With r2SCAN, we obtain for a dilute P solute in Cu3Al [Pmmn] (remark: it replaces Al; with a chemical potential of -0.69 eV for the replaced atom) a solution energy E$_{sol}$ (elemental solute reference) of 0.33 eV.
With r2SCAN, we obtain for a (101) slab of LaRu$_2$Si$_2$ [I4/mmm, tetragonal] (terminated by a half-occupied layer of La, with Ru beneath) a displacement of surface lanthanum atoms away from the middle of the slab of -0.27 Å.
Calculations on nitrogen on the selenium site in Ca$_3$SeS$_2$ [P$\bar{3}$m1, trigonal] with r2SCAN with HSE06 band edges yield a (+1/0) thermodynamic transition level above the valence band edge of 0.41 eV, a (+1/0) thermodynamic transition level below the conduction band edge of 2.70 eV, a (0/−1) thermodynamic transition level above the valence band edge of 1.16 eV and a (0/−1) thermodynamic transition level below the conduction band edge of 1.95 eV.
With r2SCAN, we obtain for a neutral vacancy on the antimony sublattice in B$_6$Sb [R$\bar{3}$m, rhombohedral] (antimony-rich environment) an energy of formation of 4.4 eV.
Calculations on a (110) slab of stannite Cu$_2$MnSnSe$_4$ (terminated by Cu$_2$Se$_{1.5}$ (out of Cu$_2$Se$_2$), with MnSnSe$_2$ beneath, from the bulk band edges) with r2SCAN yield an E$_{vac}$ − E$_{CBM}$ of 5.3 eV.
With r2SCAN, we obtain for the (101) surface of Hf2Pd2InSb [I-42d] (ending in Pd over HfSb and, on the other side, ending in HfSb over Pd) a γ$_{avg}$ of 1.70 J m-2 and a directionally averaged mean tensile surface stress f of 1.2 N/m.
With r2SCAN with HSE06 band edges, we obtain for fluorine on the oxygen site in monoclinic LaVO$_4$ (at (0.39, 0.22, 0.12), Wyckoff 4e, for the growth condition that minimizes the defect's E$_f$) (remark: further charges may be stable) a formation energy ΔE$_f$ with the Fermi level at the center of the bandgap of 0.04 eV.
With r2SCAN+rVV10, we obtain for the (10-10) surface of Cs3Bi2Br9 [P-3m1] (ending in CsBr over 2 Br, from the bulk band edges) an E$_{vac}$ − E$_{CBM}$ of 3.2 eV.
Calculations on a disordered solid solution of InGaSe (In content 50%) [P6$_3$/mmc, hexagonal] with HSE06 yield a theoretical energy gap of 1.5 eV.
With r2SCAN, we obtain for a dilute Bi solute in SmRhSn [P-62m] (remark: it replaces Sn) a ΔH$_{sol}$ at saturation of 0.07 eV and a ΔV on adding the solute of 3.5 Å³ per solute atom.
With r2SCAN with HSE06 band edges, we obtain for F on O's site in Y3ScO6 [R-3] (site 18f at 0.03 0.21 0.4) a no-phonon line energy for hole trapping by the defect in charge state 0 of 5.15 eV, a lattice reorganization energy λ (h⁺ capture, initial q = 0) of 1.20 eV, an average phonon energy for hole capture in charge state 0 of 54 meV, a S (Huang–Rhys, lower bound) for h⁺ capture at q = 0 of 22.2, a classical barrier height E$_b$ for nonradiative h⁺ capture at q = 0 of 3.26 eV and a luminescence peak if a centre of charge 0 captures a hole radiatively of 3.95 eV.
Calculations on a (010) slab of BaCuO$_2$ [Cmcm, orthorhombic] (Ba-terminated, with 2 O beneath) with r2SCAN yield a theoretical band gap at the surface of 1.01 eV.
Calculations on a neutral vacancy on the ruthenium sublattice in Y$_3$RuAl$_3$Sn$_2$ [P$\bar{6}$2m, hexagonal] (ruthenium-rich environment) with r2SCAN yield an unrelaxed formation energy E$_f$ of 3.28 eV and a ΔM$_{tot}$ of 0.0 Bohr magnetons.
With r2SCAN, we obtain for a (111) slab of Ag$_2$O$_3$ [Fdd2, orthorhombic] (O-terminated, with AgO beneath, from the bulk band edges) an E$_{vac}$ − E$_{CBM}$ of 6.5 eV.
With r2SCAN with HSE06 band edges, we obtain for nitrogen on the selenium site in YCuSe$_2$ [P2/m, monoclinic] (2n site at (0.26, 0.5, 0.17), growth conditions most favorable to the defect) a formation energy ΔE$_f$ with the Fermi level at the center of the bandgap of 2.28 eV.
With r2SCAN+rVV10 with HSE06 band edges, we obtain for interstitial H in SrCa3Te4 [Cmmm] (in the growth that favours it most) a formation energy ΔE$_f$ with the Fermi level at the center of the bandgap of 1.96 eV.
With r2SCAN with HSE06 band edges, we obtain for interstitial H in Ca4Al6O13 [I-43m] a no-phonon line energy for hole trapping by the defect in charge state 0 of 3.76 eV, a lattice reorganization energy λ (h⁺ capture, initial q = 0) of 2.92 eV, an average phonon energy for hole capture in charge state 0 of 137 meV and a classical barrier height E$_b$ for nonradiative h⁺ capture at q = 0 of 0.06 eV.
Calculations on a (001) slab of Sc$_3$Sb$_2$Te [Immm, orthorhombic] (terminated by a half-occupied layer of ScTe, with Sb beneath) with r2SCAN+rVV10 yield a displacement of surface scandium atoms away from the middle of the slab of -0.42 Å and a displacement of surface tellurium atoms away from the middle of the slab of 0.10 Å.
With r2SCAN+rVV10 with HSE06 band edges, we obtain for a vacancy on the selenium sublattice in stibnite-type BiSbSe$_3$ (direct coordinates 0.21 0.25 0.3, Wyckoff symbol 4c) (remark: further charges may be stable) a (+2/0) thermodynamic transition level above the valence band edge of 1.04 eV and a (+2/0) thermodynamic transition level below the conduction band edge of 0.30 eV.
Calculations on a vacancy on the zinc sublattice in Zn$_2$OS [I$\bar{4}$2d, tetragonal] (growth conditions most conducive to defect formation) with r2SCAN with HSE06 band edges (remark: further charges may be stable) yield a formation energy ΔE$_f$ with the Fermi level at the center of the bandgap of 2.56 eV.
Calculations on fluorine on the tellurium site in BiGaTe [Cm, monoclinic] (site at 0.25 0 0.68, multiplicity 2, Wyckoff letter a) with HSE06 yield a (+1/−1) thermodynamic transition level above the valence band edge of 0.85 eV and a (+1/−1) thermodynamic transition level below the conduction band edge of 0.64 eV.
With r2SCAN+rVV10, we obtain for Cu2RhCl6 [P-1] an E$_{exf}$ (unrelaxed layer) of 19.0 meV Å⁻², an interlayer spacing in the crystal of 5.70 Å and a shortest distance between atoms in adjacent layers of 3.48 Å.
With r2SCAN+rVV10 with HSE06 band edges, we obtain for chlorine on the oxygen site in Bi$_2$O$_2$(TeO$_3$) [Aem2, orthorhombic] (Wyckoff position 4c at (0.21, 0.25, 0.35), growth conditions giving the defect its lowest formation energy) a formation energy ΔE$_f$ with the Fermi level at the center of the bandgap of 0.54 eV.
Calculations on an aluminum-on-copper antisite in CuHg$_2$AlTe$_4$ [Pmn2$_1$, orthorhombic] with HSE06 (remark: further charges may be stable) yield a (+2/+1) thermodynamic transition level above the valence band edge of 0.99 eV, a (+2/+1) thermodynamic transition level below the conduction band edge of 0.02 eV, a (+1/0) thermodynamic transition level above the valence band edge of 1.01 eV and a (+1/0) thermodynamic transition level below the conduction band edge of 0.00 eV.